carbon diffusion step along Si⁰–Si¹⁺–O in SiO₂/Si(111) interface model A (entry 75, d(Si–Si) = 2.45 Å, ∠Si–O–Si = 151°) at strain ε = -6.0% / PET-MAD (a learned potential) / energy change in the hop 3.04 eV / migration barrier 3.21 eV
Al hopping along O-Si⁴⁺-O in amorphous SiO2 with an oxygen vacancy (around 9: Si-O-Si 118° and 126°) / PET-MAD (a learned potential) / energy change in the hop 2.10 eV / migration barrier 2.76 eV
B hopping along Si⁰-Si³⁺-S(for O) at a Si(110)/SiO2 interface, model E (entry 1: Si-Si 2.34 Å, Si-O-Si 115°) at -3.0% strain with charge +1 / HSE06 (CP2K, on a learned potential's structure) / energy change in the hop -0.208 eV / migration barrier 0.7 eV
Se migration in the +1 charge state along the Si⁰-Si²⁺-O path at the Si(001)/SiO₂ interface under -1.5% strain (model B, entry 55, Si-Si bond length 2.36 Å, Si-O-Si bond angle 153°) / PET-MAD (a learned potential) / energy change in the hop 1.73 eV / migration barrier 2.33 eV
O hopping along Ga(for Si⁰)-Si²⁺-CH2(for O) at a Si(111)/SiO2 interface, model C (entry 45: Si-Si 2.42 Å, Si-O-Si 139°) with charge -1 / r²SCAN (VASP, relaxed) / energy change in the hop 1.69 eV / migration barrier 4.32 eV
Ge jump along Si(0)-Si(2+)-O in model A of the SiO₂/Si(001) interface (entry 3, with Si-Si bond length 2.40 Å and Si-O-Si bond angle 126°) / PET-MAD (a learned potential) / energy change in the hop 0.229 eV / migration barrier 0.789 eV
P hopping along Si⁴⁺-O-Si⁴⁺ in amorphous SiO2, model A (across 2: Si-O-Si 123°) / HSE06 / energy change in the hop -0.0384 eV / migration barrier 1.34 eV
Si⁰–Si²⁺–O migration pathway for beryllium at the interface between (001) silicon and SiO₂ (strain +8.0%, charge state +1, model A, entry 20: Si–Si = 2.36 Å, Si–O–Si = 139°) / HSE06 (VASP, on a learned potential's structure) / energy change in the hop -0.744 eV / migration barrier 1.61 eV
interfacial B hop in Si(001)/SiO₂ (model B, O-Si⁴⁺-O route around site 31, ∠Si-O-Si 157°/141°) / PET-MAD (a learned potential) / energy change in the hop -0.106 eV / migration barrier 0.954 eV
Pt hopping along Si⁴⁺-O-Si⁴⁺ in amorphous SiO2, model A (across 6: Si-O-Si 126°) / HSE06 / energy change in the hop 0.511 eV / migration barrier 0.989 eV
S hopping along O-Si⁴⁺-S(for O) in amorphous SiO2, model E (around 31: Si-O-Si 120° and 120°) / PET-MAD (a learned potential) / energy change in the hop -0.873 eV / migration barrier 1.35 eV
S hopping along O-Si⁴⁺-CH2(for O) in amorphous SiO2 with an oxygen vacancy (around 128: Si-O-Si 166° and 131°) / HSE06 / energy change in the hop -1.97 eV / migration barrier 1.96 eV